Calculated properties

PBE gives TiZr₃N₄ in Pm-3m, No. 221 a volume of 11.5 Å³ per atom. PET-OMat-S (machine-learned potential) predicts that AlIn₂As₃ in I-4m2, No. 119 has a volume of 27.4 Å³ per atom.